DFT results

| crystal | space group | case | method | remark | result |
|---|---|---|---|---|---|
| AuPbSeF | P4/nmm | - | DFT-r2SCAN | - | harmonic average of the effective mass of holes over crystal directions 0.468 m_0; isotropic shear modulus μ (Hill approximation) 23.31 GPa; Hill-averaged Young's modulus 63.02 GPa; C11 112.8 GPa; C12 59.29 GPa |
| C2I4O2Pt2 | C2/c | ε_biax = -0.75% in the (001) plane | optB88-vdW | doubtful | harmonic average of the effective mass of holes over crystal directions 2.034 m_0 |
| lithium copper bromide (Li4CuBr5) | R3m | uniaxial [11-20] strain of +1% | DFT-PBEsol | - | harmonic average of the effective mass of holes over crystal directions 1.068 m_0; E_strained − E_unstrained 0.143 meV/atom; uniaxial stress (tension positive) 0.218 GPa |
| tungsten trioxide (WO3) | P-42_1m | - | LAK | doubtful | harmonic average of the effective mass of holes over crystal directions 1.681 m_0 |
| Al7N2P5 | I-4m2 | in the unit cell of Ga7N2P5 | DFT-PBEsol | doubtful | harmonic average of the effective mass of holes over crystal directions 0.362 m_0 |
| Mg4ZnS5 | R3m | -0.75% uniaxial strain along [11-20] | DFT (LDA) | - | harmonic average of the effective mass of holes over crystal directions 0.673 m_0 |
| tungsten molybdenum oxide (W3MoO12) | Cm | - | DFT-r2SCAN | doubtful | harmonic average of the effective mass of holes over crystal directions 1.696 m_0 |
| Ga2SnGeO7 | Cm | - | DFT-r2SCAN | doubtful | harmonic average of the effective mass of holes over crystal directions 3.009 m_0 |
| indium scandium nitride (InScN2) | P3m1 | - | r2SCAN+rVV10 | doubtful | harmonic average of the effective mass of holes over crystal directions 0.299 m_0 |
| magnesium nitride (Mg3N2) | P-3m1 | ε_biax = -1.5% in the (11-20) plane | mBJ | - | harmonic average of the effective mass of holes over crystal directions 0.627 m_0 |
| barium yttrium oxide (Ba2Y2O5) | P4/mmm | - | DFT-HSE06 | doubtful | harmonic average of the effective mass of holes over crystal directions 1.252 m_0 |
| potassium silver oxide (KAgO2) | Pmmm | ε_biax = -1% in the (001) plane | SCAN | - | harmonic average of the effective mass of holes over crystal directions 1.676 m_0; E_strained − E_unstrained 1.810 meV/atom; mean in-plane stress σ∥ (positive = tensile) -1.388 GPa |